| Compound | Symmetry | Functional | Result |
|---|---|---|---|
| PuMnTlCl6 | #163 | r²SCAN+U | mean Tl Bader volume 34.3 Å3; mean Mn Bader volume 11.5 Å3; mean Pu Bader volume 20.7 Å3; mean Cl Bader volume 34.1 Å3 |
| Fe3Al8 | C2/c | r2SCAN meta-GGA | N(EF) 0.25 per eV per atom |